Simulation summary

With scalar-relativistic MP2, we obtain for a neutral F atom interacting with a neutral Ni atom in vacuum (lowest electronic state found, relative to the separated-atom limit) (remark: not checked against measurements) an E_int at R = 0.9 Å of 49.97 eV, an E_int at R = 1 Å of 28.00 eV, an E_int at R = 1.1 Å of 14.64 eV, an E_int at R = 1.2 Å of 5.770 eV, an E_int at R = 1.3 Å of 0.534 eV and an E_int at R = 1.4 Å of -2.427 eV.

Calculations on the gas-phase EI fragmentation GeF(NH₂)₂ + e⁻ → [Ge(NH₂)₂]⁺ + F + 2e⁻ with PBE0-D3(BJ)//ωB97X-D3(BJ) (remark: not checked against measurements) yield a 0 K thermochemical limit for the reaction of 11.81 eV.

Calculations on HfCl₄ on the GaN(0001) surface with three F atoms per four top-layer Ga (undissociated, 0.95 molecules/nm²) with ωB97M-V//r²SCAN+rVV10 (remark: not checked against measurements; the slab has an unscreened polarization field; a bond of the surface opens) yield an adsorption energy (negative if bound) of -3.12 eV.

With r²SCAN+rVV10//rev-vdW-DF2, we obtain for the dissociation of adsorbed CH₂CCH₂ into adsorbed CH₂C and CH₂ on the Si-terminated (112) surface of tetragonal WSi₂ (remark: the same calculation in rev-vdW-DF2 missed its lab check; the surface itself rearranges) a forward activation barrier from the adsorbed reactant of 0.58 eV and a transition-state energy relative to the gas-phase reactant of -1.63 eV.